Simulation summary

tetragonal TiCu2AgS4 (I-42m, #121); r2SCAN-L; mean density of states in a window of roughly ±0.4 eV centred on E_F 0.681 states/eV per atom
tetragonal Al3AgAu4Ca2 (P-4m2, #115), neutral interstitial oxygen atom, periodic cell with 30 atoms; r2SCAN+rVV10; mean density of states in a window of roughly ±0.4 eV centred on E_F 0.375 states/eV per atom
orthorhombic Al3PdCaSr2Ge2 (Amm2, #38); DFT (LDA); mean density of states in a window of roughly ±0.4 eV centred on E_F 0.407 states/eV per atom; ΔE_mix vs. P-62m Ca3PdAl3Ge2 and P-62m Sr3PdAl3Ge2 4.471 meV per atom
MoIr2Co (I4/mmm), neutral Ir-on-Mo antisite, 32-atom cell; DFT-PBEsol; mean density of states in a window of roughly ±0.4 eV centred on E_F 1.006 states/eV per atom; DOS spin polarization near E_F -10.70 %; M_tot per cell 9.309 Bohr magnetons; largest single-site spin moment (m_max) 1.181 Bohr magnetons
monoclinic As8Te3 (C2/m, #12), neutral arsenic-site vacancy (site 4 of 4), periodic cell with 33 atoms; DFT (LDA) (remark: doubtful: the average over energy may be far from the value at the Fermi level itself, and can even change the other way); mean density of states in a window of roughly ±0.4 eV centred on E_F 0.291 states/eV per atom
cubic Pd3Rh (Pm-3m, #221), neutral rhodium-on-palladium antisite defect, periodic cell with 32 atoms; LDA (VWN); mean density of states in a window of roughly ±0.4 eV centred on E_F 1.688 states/eV per atom
RhPt3Zn4 (P4/mmm), Ga substituting for Zn, 1 in 16; SOGGA (remark: doubtful: the cells may differ in a second way, such as a distortion that only some of them made, so their differences needn't come from the stated change); mean density of states in a window of roughly ±0.4 eV centred on E_F 0.277 states/eV per atom
BaTaRuAs2 (I-4m2), Sb substituting for As, 1 in 10; DFT-PBEsol; mean density of states in a window of roughly ±0.4 eV centred on E_F 0.555 states/eV per atom
tetragonal PtCo2Fe9 (P4/mmm, #123), neutral platinum-on-iron antisite defect (next to 4 Co and 10 Fe), periodic cell with 24 atoms; SCAN+rVV10; mean density of states in a window of roughly ±0.4 eV centred on E_F 0.500 states/eV per atom; DOS spin polarization near E_F -46.17 %; M_tot per cell 56.9 Bohr magnetons; largest single-site spin moment (m_max) 2.978 Bohr magnetons
tetragonal FeZr2Sc (P4mm, #99); optB88-vdW; mean density of states in a window of roughly ±0.4 eV centred on E_F 1.030 states/eV per atom
BaZnBiSb (C2/m), neutral C interstitial, 32-atom cell; DFT-r2SCAN; mean density of states in a window of roughly ±0.4 eV centred on E_F 0.213 states/eV per atom
rhombohedral Mn3Nb2Ge (R-3m, #166), neutral manganese-site vacancy, periodic cell with 24 atoms; HSEsol; mean density of states in a window of roughly ±0.4 eV centred on E_F 0.703 states/eV per atom; DOS spin polarization near E_F 6.45 %; largest single-site spin moment (m_max) 3.720 Bohr magnetons
tetragonal ditungsten boride (W2B) (I4/mcm, #140), manganese dopant on a tungsten site, 6.25% Mn-doped; DFT-PBEsol; mean density of states in a window of roughly ±0.4 eV centred on E_F 0.548 states/eV per atom; DOS spin polarization near E_F -2.44 %; M_tot per cell 1.544 Bohr magnetons; largest single-site spin moment (m_max) 1.405 Bohr magnetons
A15 AlV3, silver dopant on an aluminum site, on 1 of 8 sublattice sites; r2SCAN+rVV10; mean density of states in a window of roughly ±0.4 eV centred on E_F 1.269 states/eV per atom; DOS spin polarization near E_F -4.77 %; M_tot per cell 7.413 Bohr magnetons; largest single-site spin moment (m_max) 0.264 Bohr magnetons
Heusler FeCo2Si, lead dopant on a silicon site, on 1 of 8 sublattice sites; DFT-HSE06; mean density of states in a window of roughly ±0.4 eV centred on E_F 0.115 states/eV per atom; DOS spin polarization near E_F 98.00 %; M_tot per cell 48 Bohr magnetons; largest single-site spin moment (m_max) 3.333 Bohr magnetons
tetragonal CuPd9Pt2 (P4/mmm, #123), cadmium dopant on a palladium site (site 4 of 4), 5.56% Cd-doped; DFT-HSE06; mean density of states in a window of roughly ±0.4 eV centred on E_F 0.868 states/eV per atom